Computed values

DFT-PBEsol predicts that InAlSc₃N₅ (P2/m, monoclinic) has a volume of 10.9 Å³ per atom.
PET-MAD-S 1.6 (machine-learned potential) predicts that Sn₂RuPdLa (I4̄m2, tetragonal) has a shear modulus (Hill average) of 11.08 GPa, a Young's modulus (Hill average) of 31.88 GPa, an elastic constant C11 of 87.83 GPa, an elastic constant C12 of 84.43 GPa, an elastic constant C13 of 79.47 GPa and an elastic constant C33 of 119.2 GPa.